Calculations on BeCN2 (I-4m2) (at 5 GPa) with G0W0+BSE yield a ground-state direct-exciton binding energy of 1.127 eV and a refractive index at 589 nm including excitonic effects of 1.905. With HSE06+BSE, we obtain for FrCsAgAlCl6 (F-43m) a ground-state direct-exciton binding energy of 0.839 eV and a refractive index at 589 nm including excitonic effects of 1.915. With G0W0+BSE, we obtain for CsNa2SbSeS3 (Cm) a ground-state direct-exciton binding energy of 1.190 eV, an energy of the first bright exciton of 3.456 eV and a refractive index at 589 nm including excitonic effects of 2.044. In the lab, AgCN (R3m) shows a refractive index of 1.94 (at 589 nm, along c, 298 K). Calculations on rhombohedral AgCN (No. 160) with G0W0+BSE yield a ground-state direct-exciton binding energy of 1.162 eV, an energy of the first bright exciton of 5.134 eV and a refractive index at 589 nm including excitonic effects of 1.814. In experiments on ZrO2 (phase not stated) at ambient pressure, the refractive index is 2.13. With HSE06+BSE, we obtain for rutile-type ZrO2 (P42/mnm) (at 4 GPa) a ground-state direct-exciton binding energy of 0.391 eV and a refractive index at 589 nm including excitonic effects of 2.269. Calculations on cubic MnZrF6 (under biaxial strain of -1% in the (001) plane) with HSE06+BSE yield a ground-state direct-exciton binding energy of 1.826 eV and a refractive index at 589 nm including excitonic effects of 1.446. With G0W0+BSE, we obtain for orthorhombic GaTaO4 (No. 65) (+1% axial strain in the [100] direction) a ground-state direct-exciton binding energy of 0.451 eV and a refractive index at 589 nm including excitonic effects of 2.243. With HSE06+BSE, we obtain for monoclinic CdNb2O6 (No. 12) a ground-state direct-exciton binding energy of 0.725 eV and a refractive index at 589 nm including excitonic effects of 2.160. Calculations on KAg2BiCl6 (R-3) with HSE06+BSE yield a ground-state direct-exciton binding energy of 0.986 eV, an energy of the first bright exciton of 3.537 eV and a refractive index at 589 nm including excitonic effects of 2.002. In the lab, unstrained YVO4 (I41/amd) shows a refractive index of 1.97 (at 800 nm). Calculations on wakefieldite (YVO4) (under biaxial strain of -1.5% in the (001) plane) with HSE06+BSE yield a ground-state direct-exciton binding energy of 1.002 eV, an energy of the first bright exciton of 3.984 eV and a refractive index at 589 nm including excitonic effects of 2.125. When SrTiO3 (cubic perovskite, Pm-3m) is measured, the refractive index is 2.38 (at 633 nm, 298 K). Calculations on rhombohedral SrTiO3 (No. 161) with G0W0+BSE yield a ground-state direct-exciton binding energy of 0.435 eV and a refractive index at 589 nm including excitonic effects of 2.347. Calculations on rhombohedral TlHF2 (No. 166) with HSE06+BSE yield a ground-state direct-exciton binding energy of 1.004 eV and a refractive index at 589 nm including excitonic effects of 1.780.